Computed values

## Ta2AlC MAX phase, Pt_Al center, site fraction 1/8
N12 results
average DOS within approximately ±0.4 eV of the Fermi level: 0.360 states/eV per atom

## monoclinic Cd4SnS3Te2 [No. 8], V_Cd⁰ center (site 2 of 4), 30-atom simulation cell
DFT (LDA) results
average DOS within approximately ±0.4 eV of the Fermi level: 0.228 states/eV per atom

## triclinic TiNb4WC4 [No. 2], Mg_Ti center, site fraction 1/4
r2SCAN+SOC results
average DOS within approximately ±0.4 eV of the Fermi level: 0.354 states/eV per atom

## orthorhombic TiTaCo2Al4 [No. 25], Co_Ta⁰ center, 32-atom simulation cell
DFT-r2SCAN results
average DOS within approximately ±0.4 eV of the Fermi level: 0.515 states/eV per atom

## triclinic HfTa2Nb5N8 [No. 1], V_N⁰ center (site 2 of 8), 32-atom simulation cell
SCAN+rVV10 results
average DOS within approximately ±0.4 eV of the Fermi level: 0.263 states/eV per atom

## Sc2CoPt3Si4 [P-4m2], Ga substituting for Si (site 3 of 3), 1 in 16
optPBE-vdW results
average DOS within approximately ±0.4 eV of the Fermi level: 0.507 states/eV per atom

## Zr6NiGa2 [P-62m], neutral Zr vacancy (14-fold site), 27-atom cell
TM results
average DOS within approximately ±0.4 eV of the Fermi level: 1.089 states/eV per atom

## monoclinic Ge10Si5C [No. 6], P_Ge center (site 3 of 10), site fraction 1/20
DFT-HSE06 results
average DOS within approximately ±0.4 eV of the Fermi level: 0.091 states/eV per atom

## hexagonal HfPo [No. 194]
OFR2 results
average DOS within approximately ±0.4 eV of the Fermi level: 0.436 states/eV per atom

## tetragonal MnRhAsO [No. 129], N_i⁰ center, 32-atom simulation cell
r2SCAN+rVV10 results
average DOS within approximately ±0.4 eV of the Fermi level: 0.209 states/eV per atom
spin polarization near the Fermi level: 4.38 %
total spin moment per cell: 2.144 μB
maximum local spin moment: 4.104 μB

## LaIr3Zn2 [P6/mmm], neutral Zn interstitial, 36-atom cell
DFT-r2SCAN results
average DOS within approximately ±0.4 eV of the Fermi level: 0.668 states/eV per atom

## L12 FePd3, Al_Fe center, Al doping level: 12.5%
PBEsol+SOC results
average DOS within approximately ±0.4 eV of the Fermi level: 0.975 states/eV per atom
total spin moment per cell: 29.78 μB
maximum local spin moment: 3.236 μB
maximum absolute local orbital moment: 0.073 μB

## tetragonal Hf6VCN6 [No. 139], W_Hf center (site 3 of 3), W doping level: 16.7%
DFT-PBEsol results
average DOS within approximately ±0.4 eV of the Fermi level: 0.433 states/eV per atom

## rhombohedral Y3In4 [No. 148], Cd_In center (8-fold site), site fraction 1/16
mBEEF results
average DOS within approximately ±0.4 eV of the Fermi level: 0.615 states/eV per atom

## orthorhombic Y4AsSe3 [No. 65], Se_i⁰ center, 32-atom simulation cell
DFT-r2SCAN results
average DOS within approximately ±0.4 eV of the Fermi level: 0.359 states/eV per atom

## monoclinic Ir13AuRh2 [No. 5], long dopant–dopant distance
HSEsol results
average DOS within approximately ±0.4 eV of the Fermi level: 0.687 states/eV per atom

## orthorhombic aluminium antimonide [No. 63]
DFT-HSE06 results
average DOS within approximately ±0.4 eV of the Fermi level: 0.259 states/eV per atom

## triclinic SiSn [No. 1], N_Sn center (next to 2 Si and 2 Sn), site fraction 1/16
optB88-vdW results
average DOS within approximately ±0.4 eV of the Fermi level: 0.184 states/eV per atom

## quadruple perovskite CaCu3Mn4O12 [Im-3], neutral Cu vacancy, 40-atom cell
DFT-PBEsol results
remark: doubtful: the moment doesn't fit the electron count, so bands are partly filled on this k-mesh
average DOS within approximately ±0.4 eV of the Fermi level: 0.411 states/eV per atom
spin polarization near the Fermi level: 31.88 %
total spin moment per cell: 19.71 μB
maximum local spin moment: 2.239 μB

## V2AlC MAX phase [P63/mmc], Cr substituting for V, 1 in 16
DFT-HSE06 results
average DOS within approximately ±0.4 eV of the Fermi level: 0.399 states/eV per atom

## δ-molybdenum mononitride [No. 186], Mn_Mo center (site 1 of 2), site fraction 1/16
r2SCAN+rVV10 results
average DOS within approximately ±0.4 eV of the Fermi level: 0.381 states/eV per atom

## tetragonal Fe4Co7Pt3 [No. 99]
AM05 results
average DOS within approximately ±0.4 eV of the Fermi level: 0.965 states/eV per atom
spin polarization near the Fermi level: -52.79 %
maximum local spin moment: 2.669 μB

## monoclinic NiAgCu6 [No. 6]
MS0 results
average DOS within approximately ±0.4 eV of the Fermi level: 0.443 states/eV per atom

## Y3Ge5 [P-62c]
DFT-HSE06 results
average DOS within approximately ±0.4 eV of the Fermi level: 0.241 states/eV per atom

## trigonal AgZn7Ga4 [No. 164]
r2SCAN+D3(BJ) results
average DOS within approximately ±0.4 eV of the Fermi level: 0.286 states/eV per atom

## rhombohedral Hf4Ti3C2N5 [No. 160], Bi_Hf center (site 2 of 4), Bi doping level: 8.33%
DFT-HSE06 results
average DOS within approximately ±0.4 eV of the Fermi level: 0.218 states/eV per atom

## tetragonal CrPd2Au [No. 123]
r2SCAN+rVV10 results
average DOS within approximately ±0.4 eV of the Fermi level: 0.849 states/eV per atom
spin polarization near the Fermi level: 59.07 %
maximum local spin moment: 3.600 μB

## tetragonal Pt2CuAl [No. 123], Al_Pt⁰ center, 32-atom simulation cell
DFT-r2SCAN results
average DOS within approximately ±0.4 eV of the Fermi level: 0.246 states/eV per atom

## rhombohedral BaB2VO6 [No. 148]
DFT-PBEsol results
average DOS within approximately ±0.4 eV of the Fermi level: 0.299 states/eV per atom
spin polarization near the Fermi level: 98.48 %
maximum local spin moment: 0.863 μB

## trigonal manganese silicon telluride [No. 163], Te_Si⁰ center, 44-atom simulation cell
DFT-PBEsol results
remark: not the ground state; doubtful: the moment doesn't fit the electron count, so bands are partly filled on this k-mesh
average DOS within approximately ±0.4 eV of the Fermi level: 0.594 states/eV per atom
spin polarization near the Fermi level: -20.74 %
total spin moment per cell: 47.37 μB
maximum local spin moment: 4.100 μB

## rhombohedral Al8C3N4 [No. 166]
DFT (LDA) results
average DOS within approximately ±0.4 eV of the Fermi level: 0.085 states/eV per atom

## orthorhombic Al4SiN2S [No. 42]
TASK results
average DOS within approximately ±0.4 eV of the Fermi level: 0.149 states/eV per atom